DFT results

Calculations on TaW2Sn (Ama2) with MACE-MPA-0 (machine-learned potential) yield a volume of 17.2 Å³/atom.